Computed values

With r2SCAN, we obtain for AsGe3MoRe (Cm) a volume of 16.5 Å³ per atom.
Calculations on FeLiO6Pr2 (P2_1/c) with r2SCAN yield a volume of 11.1 Å³ per atom.